Simulation summary

formula, space group, case, theory, remark, ΔE_f [eV]
Ti2Zr2MoC5, R3m, "neutral C vacancy (site 3 of 5), 40-atom cell, from the pure elements", r2SCAN meta-GGA, -, 1.3
orthorhombic Ag2Cu7Al3, "Imm2, orthorhombic", "neutral V_{Cu} center (site 2 of 4), 36-atom cell, from the pure elements", r2SCAN+D4, doubtful: it includes the strain energy of another functional's geometry, 0.9
Ba2Zn3Ga4Sn, P-4m2, "neutral Ga vacancy (site 1 of 3), 30-atom cell, from the pure elements", r2SCAN meta-GGA, -, 1.0
Sc2Rh5P2, P4/mmm, "neutral Rh interstitial, 36-atom cell, from the pure elements", LAK, doubtful: it includes the strain energy of another functional's geometry, 3.0
trigonal HgZn2SSe2, "P3m1, trigonal", "neutral S_{Se} center (next to 1 Hg and 3 Zn), 24-atom cell, from the pure elements", HSE06 hybrid DFT, -, 0.0
tetragonal NpB6, "P4/mmm, tetragonal", "neutral V_{Np} center, 28-atom cell, B-rich", BEEF-vdW, doubtful: it includes the strain energy of another functional's geometry, 1.0
tetragonal Ti5Ru4Zn, "P4/mmm, tetragonal", "neutral Zn_{Ti} center (site 3 of 3), 40-atom cell, from the pure elements", DFT (PBEsol), -, 1.0
tetragonal MgZnO2, "P-421m, tetragonal", "neutral V_{O} center (next to 3 Mg and 1 Zn), 32-atom cell, from the pure elements", DFT-LDA, doubtful: it includes the strain energy of another functional's geometry, 5.6